* ordered Cd0.2Hg0.6Zn0.2Te(11-20) surface (#160), 6.8 Å thick film: GGA-PBEsol surface energy per unit area 0.2 J/m^2